First-principles data

| formula | case | method | remark | result |
|---|---|---|---|---|
| a-In-Zn-O (cation ratio In:Zn = 1:3) | Zn atom (neighbours O at 1.96, 1.96 and 2.08 Å; H at 1.67 Å; nearest metal Zn at 2.76 Å; 1.67 Å from the defect) at an O vacancy holding two H (charge +2; as one H on metal and a hydroxyl; the missing O was bonded to 1 In and 3 Zn; nearest metals Zn at 2.0 Å, Zn at 2.3 Å, Zn at 2.4 Å, In at 2.4 Å and Zn at 3.2 Å) | LAK on r²SCAN geometries | such values missed their lab check; a learned potential made the glass | quadrupole coupling C_Q of ⁶⁷Zn 17.3 MHz; field-gradient asymmetry η 0.07 |
| In-Ga-Zn oxide (amorphous, 1:3:6 metal atomic ratio) | Zn atom (bonded to 4 O; 2.52 Å from the defect) at interstitial H (charge +1; as a hydroxyl; nearest metals Zn at 2.5 Å, In at 2.5 Å, Zn at 2.8 Å, In at 2.8 Å and Zn at 2.8 Å) | DFT (r2SCAN) | such values missed their lab check; a learned potential made the glass; the sign means little, as η is near 1 | quadrupole coupling C_Q of ⁶⁷Zn 27.5 MHz; field-gradient asymmetry η 0.94 |
| In-Ga-Zn oxide (amorphous, 1:1:2 metal atomic ratio) | Zn atom (bonded to 4 O; 2.38 Å from the defect) at interstitial H (charge -1; as a hydroxyl; nearest metals Ga at 2.3 Å, Zn at 2.4 Å, Zn at 2.5 Å, Zn at 2.5 Å and In at 3.1 Å) | LAK on r²SCAN geometries | such values missed their lab check; a learned potential made the glass; it may ionize in a larger cell; metals trap two of the electrons, and in HSE06 such forms are almost never as stable as charge +1 | quadrupole coupling C_Q of ⁶⁷Zn -18.7 MHz |
| In-Ga-Zn oxide (amorphous, 2:1:1 metal atomic ratio) | Zn atom (bonded to 4 O; to 5 O without the defect; 2.01 Å from the defect) at an O vacancy holding two H (charge +2; as one H on metal and a hydroxyl; the missing O was bonded to 1 In, 1 Ga and 2 Zn; nearest metals In at 1.8 Å, Zn at 2.0 Å, Zn at 2.2 Å, Ga at 2.4 Å and Zn at 3.6 Å) | LAK on r²SCAN geometries | such values missed their lab check; a learned potential made the glass | quadrupole coupling C_Q of ⁶⁷Zn -17.0 MHz |
| amorphous InGaZnO4 | Zn atom (with a share of the trapped electrons; neighbours O at 2.02, 2.05, 2.11 and 2.43 Å; nearest metal In at 2.69 Å; 2.67 Å from the defect) at interstitial H (charge -1; as a hydroxyl; nearest metals Ga at 2.3 Å, Ga at 2.4 Å, Ga at 2.7 Å, Zn at 2.7 Å and Zn at 2.7 Å) | HSE06 on r²SCAN geometries | such values missed their lab check; a learned potential made the glass; the structure isn't a minimum in HSE06; it may ionize in a larger cell; metals trap two of the electrons, and in HSE06 such forms are almost never as stable as charge +1; includes a lasting rearrangement of the glass | quadrupole coupling C_Q of ⁶⁷Zn 19.6 MHz; field-gradient asymmetry η 0.41 |
| a-In-Zn-O (cation ratio In:Zn = 1:5) | Zn atom (bonded to 4 O at 1.86 to 2.03 Å), melt-quench model no. 2, without defects | LAK on r²SCAN geometries | such values missed their lab check; a learned potential made the glass; the sign means little, as η is near 1 | quadrupole coupling C_Q of ⁶⁷Zn -19.1 MHz |
| amorphous In-Ga-Zn oxide (In:Ga:Zn = 2:1:3) | Zn atom (bonded to 5 O at 1.97 to 2.48 Å), defect-free, quenched sample 2 | r²SCAN with semicore states | such values missed their lab check; a learned potential made the glass | quadrupole coupling C_Q of ⁶⁷Zn 17.3 MHz |
| a-Ga-Zn-O (cation ratio Ga:Zn = 1:5) | Zn atom (neighbours O at 1.90, 1.96, 2.01 and 2.10 Å; nearest metal Ga at 2.95 Å; 2.63 Å from the defect) at interstitial H (charge +1; as a hydroxyl; nearest metals Zn at 2.4 Å, Zn at 2.6 Å, Zn at 2.6 Å, Zn at 3.0 Å and Ga at 3.0 Å) | DFT (r2SCAN) | such values missed their lab check; a learned potential made the glass | quadrupole coupling C_Q of ⁶⁷Zn 21.6 MHz; field-gradient asymmetry η 0.85 |
| In-Ga-Zn oxide (amorphous, 1:1:4 metal atomic ratio) | Zn atom (bonded to 4 O at 1.92 to 1.97 Å), melt-quench model no. 1, without defects | r²SCAN with semicore states | such values missed their lab check; a learned potential made the glass | quadrupole coupling C_Q of ⁶⁷Zn 14.4 MHz |
| a-In-Zn-O (cation ratio In:Zn = 1:2) | Zn atom (bonded to 4 O; 3.92 Å from the defect) at an O vacancy (charge 0; the missing O was bonded to 2 In and 2 Zn; nearest metals In at 1.5 Å, Zn at 1.9 Å, In at 2.6 Å, Zn at 3.0 Å and Zn at 3.0 Å) | DFT (r2SCAN) | such values missed their lab check; a learned potential made the glass | quadrupole coupling C_Q of ⁶⁷Zn 33.0 MHz; field-gradient asymmetry η 0.47 |
| In-Ga-Zn oxide (amorphous, 1:3:2 metal atomic ratio) | Zn atom (bonded to 4 O at 1.91 to 2.11 Å), melt-quench model no. 5, without defects | DFT (r2SCAN) | such values missed their lab check; a learned potential made the glass | quadrupole coupling C_Q of ⁶⁷Zn 23.3 MHz; field-gradient asymmetry η 0.78 |